compound, case, theory, remark, result
Al2O3 on As-terminated GaAs(001), mean line of the regular As atoms inside the GaAs in a stack, r2SCAN ΔSCF on HSE06 geometries, one small model of the interface, "difference of the As 3d binding energy from that of gaseous AsH3 (the solid's counted from the valence band maximum of GaAs, and the gas's from the vacuum level) -8.28 eV"
In0.5Ga0.5As/InP(001) with the In0.5Ga0.5As coherently strained to the substrate, mean line of the regular As atoms inside the In0.5Ga0.5As in a stack, PBEsol ΔSCF on HSE06 geometries, one small model of the interface; the alloy is an ordered stand-in, "difference of the As 3d binding energy from that of gaseous AsH3 (the solid's counted from the valence band maximum of In0.5Ga0.5As, and the gas's from the vacuum level) -8.05 eV"
Al2O3-covered In0.5Ga0.5As(110), mean line of the regular As atoms inside the In0.5Ga0.5As in a stack, r2SCAN ΔSCF on HSE06 geometries, one small model of the interface; the alloy is an ordered stand-in, "difference of the As 3d binding energy from that of gaseous AsH3 (the solid's counted from the valence band maximum of In0.5Ga0.5As, and the gas's from the vacuum level) -8.39 eV"